crystal	space group	case	functional	remark	cell spin magnetic moment [Bohr magnetons]	largest single-site spin moment (m_max) [Bohr magnetons]
In₂N₅Sc₂Y	R-3m, No. 166	neutral Sc vacancy defect (Vac_Sc), 30-atom cell	DFT (PBEsol)	doubtful: the moment doesn't fit the electron count, so bands are partly filled on this k-mesh	1.972	0.269